Simulation summary

PBE run on Fe₃Co₂ in R3̄m, (0001) face, d_slab = 8.2 Å finished: average DOS within approximately ±0.2 eV of the Fermi level = 0.868 states/eV per atom, spin polarisation in the vicinity of the Fermi level = -60.36 %, maximum atom-resolved spin moment = 2.652 μB
PBEsol run on InAlAsSb in R3m, (11-20) surface, 5.8 Å film (remark: doubtful: the cell's symmetry or starting geometry may have kept it from a lower structure) finished: average DOS within approximately ±0.2 eV of the Fermi level = 0.401 states/eV per atom
PBEsol run on WMoSi₄, film with its surfaces parallel to the (100) planes, ~8 Å thick ({001} of the parent tetragonal lattice), outermost Si replaced by As finished: average DOS within approximately ±0.2 eV of the Fermi level = 0.704 states/eV per atom
PBE run on Au, film with its surfaces parallel to the (311) planes, ~12 Å thick, outermost Au replaced by Fe finished: average DOS within approximately ±0.2 eV of the Fermi level = 0.788 states/eV per atom, spin polarisation in the vicinity of the Fermi level = -55.44 %, maximum atom-resolved spin moment = 3.132 μB